Computed values

Q: What does GLLB-SC give for SnSiO4 (P21/c) (-1.2% biaxial strain in the (001) plane)?
A: The computed band gap Eg is 4.65 eV.